[WC] Ca2GaSi in Amm2, (110) surface, 8.9 Å film: vacuum work function = 3.31 eV
[PBEsol] (0 1 0)-oriented V₂Ti₂O₇ surface in C2/m, 4.3 Å thick layer: vacuum work function = 4.13 eV
[HSE06] ordered Sn₀.₅Ge₀.₅Te, antimony-on-tellurium substitution (5-fold site) in a sheet, 1-in-18 replacement (remark: doubtful): vacuum work function = 4.44 eV
[optPBE-vdW] MnV2S6 in C2/m, sheet, 1 layer (remark: doubtful): vacuum work function = 5.77 eV
[HISS] (1 0 0)-oriented Cu₂NiAsS₄ surface in I4̄2m, 13.0 Å thick layer: vacuum work function = 5.61 eV
[WC] (1 0 0)-oriented TiVC surface in I4̄m2, 4.1 Å thick layer: vacuum work function = 3.39 eV
[HSE06] (1 0 0)-oriented Sr₂Mn₃As₂O₂ surface in I4/mmm, 3.9 Å thick layer: vacuum work function = 2.61 eV
[r²SCAN] (1 1 0)-oriented TiPd₄ surface in I4/m, 4.4 Å thick layer: vacuum work function = 4.72 eV
[PBEsol] (0 1 0)-oriented BaCaZn surface in C2/m, 8.9 Å thick layer: vacuum work function = 2.59 eV
[r²SCAN] (1 1 0)-oriented RhCo₂Ni surface in P4mm, 5.4 Å thick layer: vacuum work function = 4.66 eV
[LDA] NbAu4Ag in P4/mmm, (110) surface, 6.1 Å film: vacuum work function = 4.96 eV
[LDA] (0 0 1)-oriented Nb₂Mo surface in I4/mmm, 4.9 Å thick layer: vacuum work function = 3.34 eV
[HISS] (1 0 0)-oriented Fe₈Al₂Si surface in C2/m, 10.0 Å thick layer (remark: doubtful): vacuum work function = 4.05 eV
[HISS] Mg₆Pt₅Ag, film with its surfaces parallel to the (001) planes, t_film ≈ 14 Å, surface ∥ parent {101}_tet, Zn replacing the outermost Mg: vacuum work function = 4.72 eV
[rMS-RPBEl] (1 0 1)-oriented BaRh₂B₂ surface in I4/mmm, 7.3 Å thick layer: vacuum work function = 3.66 eV
[r2SCAN+SOC] (1 0 0)-oriented Au₂Ag₃Zn₆ surface in C2/m, 12.5 Å thick layer (remark: doubtful): vacuum work function = 4.39 eV
[HSE06] Nb₂C, film with its surfaces parallel to the (010) planes, thickness ≈ 8 Å, Ti substituted for the outermost Nb (remark: doubtful: this k-mesh is coarse for a metal): vacuum work function = 3.27 eV
[HSE06] (1 0 0)-oriented V₅Mo₇ surface in C2/m, 19.4 Å thick layer: vacuum work function = 4.65 eV
[PBEsol] CaCuAl, film with its surfaces parallel to the (100) planes, thickness ≈ 14 Å, indices referred to the ordered cell, Pt substituted for the outermost Cu: vacuum work function = 4.05 eV
[PBEsol] HfN in P63/mmc, (10-10) surface, 8.1 Å film: vacuum work function = 3.85 eV [experimental value: HfN (Fm-3m): work function 3.7 eV]
[HSE06] MoPd2 in R-3m, (0001) surface, 6.7 Å film: vacuum work function = 4.14 eV
[r²SCAN] IrCo2NiGa4 in R-3m, (11-20) surface, 4.1 Å film: vacuum work function = 4.88 eV
[HSE06] (1 0 0)-oriented Cu₃In surface in I4/mmm, 7.6 Å thick layer: vacuum work function = 4.26 eV
[HISS] (1 0 0)-oriented HfAsP surface in P4/nmm, 10.7 Å thick layer: vacuum work function = 4.50 eV
[HSE06] NiCuZnAl in P4mm, (110) surface, 4.1 Å film: vacuum work function = 4.51 eV
[HSE12s] (112̄0)-oriented Co₃Zn surface in P6̄m2, 7.5 Å thick layer (remark: doubtful: the cells may be in different spin or electronic states, so their differences needn't come from the stated change): vacuum work function = 4.24 eV
[WC] TiRu₂Si, film with its surfaces parallel to the (110) planes, thickness ≈ 15 Å, Pb substituted for the outermost Si: vacuum work function = 3.94 eV
[r²SCAN] (1 0 0)-oriented ordered InP₀.₂As₀.₈ surface in I4/mmm, 7.9 Å thick layer: vacuum work function = 4.87 eV
[PBEsol] Ca3Ag2Zn in P4/mmm, (110) surface, 5.1 Å film: vacuum work function = 2.80 eV
[HSE06] (101̄0)-oriented Ag₂CrO₂ surface in P3̄m1, 7.6 Å thick layer: vacuum work function = 4.82 eV
[PBEsol] Hf4Fe, (100) film, about 12 Å thick, with Sc for the outermost Hf: vacuum work function = 3.37 eV
[PBEsol+SOC] (0 0 1)-oriented ordered Ta₀.₅Nb₀.₅C surface in I4₁/amd, 11.1 Å thick layer: vacuum work function = 3.78 eV